Calculated properties

At the r²SCAN level, the (11-20) surface of strontium calcium sulfide SrCa4S5 (No. 166) (slab thickness = 8.1 Å) shows an electron affinity of 1.88 eV. According to LDA, a nanosheet of W2Se3Te (No. 11) (1L) (remark: doubtful) has an electron affinity of 3.65 eV. According to PBEsol+D3(BJ), the (010) Si2CGe surface (No. 8) (slab thickness = 8.5 Å) has an electron affinity of 4.83 eV. At the HSE06@PBE level, a nanosheet of WSeS (No. 12) (1L) shows an electron affinity of 3.26 eV. According to HSE06@PBE, a (11-20) film of AlN (about 11 Å thick, with In for the outermost Al) has an electron affinity of 3.68 eV. At the PBE level, the (111) surface of Mg3P2 (Pn-3m) (7.0 Å film) shows an electron affinity of 2.91 eV. As measured, PbSe (Fm-3m) has an electron affinity of 4.2 eV. At the HSE06@PBE level, the (001) surface of clausthalite (PbSe) (slab thickness = 9.3 Å) shows an electron affinity of 3.59 eV. In the lab, HfO2 (phase not stated) shows an electron affinity of 2.7 eV. According to LDA, the (001) rutile HfO2 surface (slab thickness = 6.4 Å) has an electron affinity of 2.57 eV. According to PBEsol, the (010) ZnGeN2 surface (No. 14) (slab thickness = 12.7 Å) has an electron affinity of 4.43 eV. At the PBE level, the (10-10) 2H-SiC surface (No. 186) (10.7 Å film with H-terminated surfaces) shows an electron affinity of 2.23 eV. According to PBE, a (11-20) film of MgZn4S5 (about 8 Å thick (on the ordered crystal's own axes), with O for the outermost S) has an electron affinity of 3.77 eV. At the PBEsol level, the (010) surface of hafnium zirconium oxide HfZrO4 (No. 59) (slab thickness = 3.6 Å) shows an electron affinity of 2.63 eV.